Q: What does HSE06 hybrid DFT give for Cs2Al2O3(O2) in C2/m?
A: The calculated min. direct gap is 5.45 eV.